{"compound": "clean Ru(0001)", "system": "reaction HfCp(NMe2)3 → Hf(C5H5)(NMe2)2* + NMe2* (HfCp(NMe2)3 = (cyclopentadienyl)tris(dimethylamido)hafnium) at a full inhibitor layer of hexanethiol (bound by HexSH → C6H13S* + ½ H2; 5.7 per nm²), less one molecule per cell,, 1.57 nm² cell, gas at 10 Pa", "method": "transition-state theory on r2SCAN+rVV10", "remark": "not checked against measurements; a structure isn't fully relaxed; from a constrained structure, not a true saddle; the inhibitors move aside, over an unknown barrier; with estimated vibrations", "log10 of the prefactor of the reaction from the adsorbed state in s⁻¹ (250 °C)": 8.4, "log10 of the rate constant of the reaction from the adsorbed state in s⁻¹ (250 °C)": -41.3}
{"compound": "a-Si3N4 slab terminated by NH2 (4.3 nm⁻²) and NH (4.3 nm⁻²)", "system": "reaction [C2H3O2]* + Hf(NMe2)4 → NMe2* + [C2H3O2]Hf(NMe2)3 (Hf(NMe2)4 = tetrakis(dimethylamido)hafnium) at a full inhibitor layer of acetic acid (bound by AcOH + NH2* → C2H3O2* + NH3; 4.3 per nm²), less one molecule per cell,, 1.16 nm² cell, gas at 10 Pa", "method": "transition-state theory on r2SCAN+rVV10", "remark": "not checked against measurements; from a constrained structure, not a true saddle; its edge-sharing tetrahedra may be unusually reactive; one patch of a glass that a learned potential made; the slab has a lower form; with estimated vibrations", "log10 of the prefactor of the reaction from the adsorbed state in s⁻¹ (250 °C)": 13.1, "log10 of the rate constant of the reaction from the adsorbed state in s⁻¹ (250 °C)": -0.8}
{"compound": "bare TiN(100)", "system": "reaction triazole → C2H3N3* (with its ring open; triazole = 1,2,4-triazole), 1.16 nm² cell, gas at 10 Pa", "method": "transition-state theory on r2SCAN+rVV10", "remark": "this method missed its lab check on sticking probabilities; with estimated vibrations", "log10 of the prefactor of the reaction from the adsorbed state in s⁻¹ (250 °C)": 12.9, "log10 of the rate constant of the reaction from the adsorbed state in s⁻¹ (250 °C)": 2.3}
{"compound": "clean Cu(111)", "system": "reaction AlMe2(OiPr) → AlMe(OiPr)* + Me* (AlMe2(OiPr) = isopropoxodimethylaluminium) at a full inhibitor layer of acetic acid (bound by AcOH → C2H3O2* + ½ H2; 6.7 per nm²), less one molecule per cell,, 1.48 nm² cell, gas at 10 Pa", "method": "transition-state theory on r2SCAN+rVV10", "remark": "not checked against measurements; an unconfirmed saddle; the inhibitors move aside, over an unknown barrier; with estimated vibrations", "log10 of the prefactor of the reaction from the adsorbed state in s⁻¹ (250 °C)": 13.1, "log10 of the rate constant of the reaction from the adsorbed state in s⁻¹ (250 °C)": 4.4}
{"compound": "a-TiO2 (4.1 OH/nm²)", "system": "reaction aniline → aniline* (which only swaps a proton with the surface), 1.46 nm² cell, gas at 10 Pa", "method": "transition-state theory on r2SCAN+rVV10", "remark": "this method missed its lab check on sticking probabilities; one patch of a glass that a learned potential made; the saddle may be that of another motion; the step only swaps a proton, and leaves the molecule whole; with estimated vibrations", "log10 of the prefactor of the reaction from the adsorbed state in s⁻¹ (250 °C)": 12.9, "log10 of the rate constant of the reaction from the adsorbed state in s⁻¹ (250 °C)": 1.8}
{"compound": "bare Mo(110)", "system": "reaction SiMe2(NMe2)2 → SiMe2(NMe2)* + NMe2* (SiMe2(NMe2)2 = bis(dimethylamino)dimethylsilane), 1.12 nm² cell, gas at 10 Pa", "method": "transition-state theory on r2SCAN+rVV10", "remark": "this method missed its lab check on sticking probabilities; crowded by its periodic images", "log10 of the prefactor of the reaction from the adsorbed state in s⁻¹ (250 °C)": 13.3, "log10 of the rate constant of the reaction from the adsorbed state in s⁻¹ (250 °C)": 12.6}
{"compound": "Cu2O(100) with 5.6×10¹⁴ cm⁻² bridging OH (copper native oxide model)", "system": "reaction O-H* + Ru(cymene)(chd) → O-Ru(chd)(cymene·H)* (Ru(cymene)(chd) = (1,3-cyclohexadiene)(p-cymene)ruthenium), 1.43 nm² cell, gas at 10 Pa", "method": "transition-state theory on r2SCAN+rVV10", "remark": "this method missed its lab check on sticking probabilities; a lower path may exist; crowded by its periodic images; with estimated vibrations", "log10 of the prefactor of the reaction from the adsorbed state in s⁻¹ (250 °C)": 11.2, "log10 of the rate constant of the reaction from the adsorbed state in s⁻¹ (250 °C)": -5.9}
{"compound": "model SiOCH (amorphous SiO2, methylated, Si-CH3: 2.8/nm², OH: 1.4/nm²) after the step MoOF4 + O-H* → O-MoOF3* + HF", "system": "reaction MoOF3* + H2 → MoHF3(OH)*, 1.45 nm² cell, gas at 10 Pa", "method": "transition-state theory on r2SCAN+rVV10", "remark": "not checked against measurements; one patch of a glass that a learned potential made; the adsorbed and transition states count from slightly different forms of the surface; the reference surface relaxed to a lower form; the slab may have a lower form; with estimated vibrations", "log10 of the prefactor of the reaction from the adsorbed state in s⁻¹ (250 °C)": 11.3, "log10 of the rate constant of the reaction from the adsorbed state in s⁻¹ (250 °C)": -8.8}
{"compound": "a-HfO2 (6.7 OH/nm²)", "system": "reaction TiCl4 → TiCl3* + Cl*, 1.19 nm² cell, gas at 10 Pa", "method": "transition-state theory on r2SCAN+rVV10", "remark": "this method missed its lab check on sticking probabilities; a lower path may exist; a proton moves first, over the path's highest saddle; includes a surface proton's move; one patch of a glass that a learned potential made; other bonds change too; the adsorbed molecule has a nearly broken bond", "log10 of the prefactor of the reaction from the adsorbed state in s⁻¹ (250 °C)": 11.9, "log10 of the rate constant of the reaction from the adsorbed state in s⁻¹ (250 °C)": 6.5}
{"compound": "hydroxylated monoclinic ZrO2(-111), with 4.5 bridging OH per nm²", "system": "reaction MoCl5 → MoCl4* + Cl* at a full inhibitor layer of butylphosphonic acid (bound by BuPO3H2 + OH* → PC4H10O3* + H2O; 4.5 per nm²), less one molecule per cell,, 1.33 nm² cell, gas at 10 Pa", "method": "transition-state theory on r2SCAN+rVV10", "remark": "not checked against measurements; an unconfirmed saddle; the reference layer relaxed to a lower form; with estimated vibrations", "log10 of the prefactor of the reaction from the adsorbed state in s⁻¹ (400 °C)": 12.4, "log10 of the rate constant of the reaction from the adsorbed state in s⁻¹ (400 °C)": 0.8}
{"compound": "clean W(110)", "system": "reaction MoCp2H2 → MoH(C5H5)2* + H* (MoCp2H2 = bis(cyclopentadienyl)dihydridomolybdenum) at a full inhibitor layer of bis(dimethylamino)dimethylsilane (bound by SiMe2(NMe2)2 → SiC4H12N* + C2H6N*; 1.3 per nm²), 1.48 nm² cell, gas at 10 Pa", "method": "transition-state theory on r2SCAN+rVV10", "remark": "not checked against measurements; from a constrained structure, not a true saddle; the inhibitors move aside, over an unknown barrier; the top may be a constrained point on the way into the layer; with estimated vibrations", "log10 of the prefactor of the reaction from the adsorbed state in s⁻¹ (250 °C)": 12.4, "log10 of the rate constant of the reaction from the adsorbed state in s⁻¹ (250 °C)": -6.0}
{"compound": "a-InGaZnO4 (6.9 OH/nm²)", "system": "reaction HfCl4 → HfCl3* + Cl* at a full inhibitor layer of butanethiol (bound by BuSH + OH* → C4H9S* + H2O; 5.2 per nm²), 1.16 nm² cell, gas at 10 Pa", "method": "transition-state theory on r2SCAN+rVV10", "remark": "not checked against measurements; a surface atom is drawn up, over an unknown barrier; from a constrained structure, not a true saddle; one patch of a glass that a learned potential made; the slab has a lower form; the top may be a constrained point on the way into the layer; with estimated vibrations", "log10 of the prefactor of the reaction from the adsorbed state in s⁻¹ (250 °C)": 13.5, "log10 of the rate constant of the reaction from the adsorbed state in s⁻¹ (250 °C)": 2.9}
{"compound": "a-Al2O3 (7.2 OH/nm²)", "system": "reaction O-H* + MoCp2H2 → O-MoH2(C5H5)* + CpH (MoCp2H2 = bis(cyclopentadienyl)dihydridomolybdenum) at a full inhibitor layer of aniline (bound by aniline + OH* → C6H6N* + H2O; 4.5 per nm²), 1.11 nm² cell, gas at 10 Pa", "method": "transition-state theory on r2SCAN+rVV10", "remark": "not checked against measurements; from a constrained structure, not a true saddle; one patch of a glass that a learned potential made; the slab has a lower form; with estimated vibrations", "log10 of the prefactor of the reaction from the adsorbed state in s⁻¹ (250 °C)": 12.3, "log10 of the rate constant of the reaction from the adsorbed state in s⁻¹ (250 °C)": -61.7}
{"compound": "OH- and H-passivated Si(100)-(2×1) with one of each on every dimer and the OH groups lined up on a single side of the row", "system": "reaction Si-H* + MoO2Cl2 → Si-(MoO2Cl2·H)*, 1.18 nm² cell, gas at 10 Pa", "method": "transition-state theory on r2SCAN+rVV10", "remark": "this method missed its lab check on sticking probabilities; with estimated vibrations", "log10 of the prefactor of the reaction from the adsorbed state in s⁻¹ (250 °C)": 12.9, "log10 of the rate constant of the reaction from the adsorbed state in s⁻¹ (250 °C)": 3.8}
{"compound": "amorphous MoO3 with 4.1 OH per nm² (a model of molybdenum's native oxide)", "system": "reaction Ru(tmm)(CO)3 → Ru(tmm)(CO)2* + CO (Ru(tmm)(CO)3 = tricarbonyl(trimethylenemethane)ruthenium) at a full inhibitor layer of (dimethylamino)trimethylsilane (bound by SiMe3(NMe2) + H* → SiC3H9* + C2H7N; 2.7 per nm²), less one molecule per cell,, 1.46 nm² cell, gas at 10 Pa", "method": "transition-state theory on r2SCAN+rVV10", "remark": "not checked against measurements; a structure isn't fully relaxed; from a constrained structure, not a true saddle; one patch of a glass that a learned potential made; with estimated vibrations", "log10 of the prefactor of the reaction from the adsorbed state in s⁻¹ (250 °C)": 13.5, "log10 of the rate constant of the reaction from the adsorbed state in s⁻¹ (250 °C)": -4.9}
{"compound": "Ge(100)-(2×1), with one H on each dimer atom", "system": "reaction Ge-H* + SiMe3(NMe2) → Ge-NMe2* + SiHMe3 (SiMe3(NMe2) = (dimethylamino)trimethylsilane), 1.28 nm² cell, gas at 10 Pa", "method": "transition-state theory on r2SCAN+rVV10", "remark": "this method missed its lab check on sticking probabilities; with estimated vibrations", "log10 of the prefactor of the reaction from the adsorbed state in s⁻¹ (250 °C)": 11.0, "log10 of the rate constant of the reaction from the adsorbed state in s⁻¹ (250 °C)": -4.7}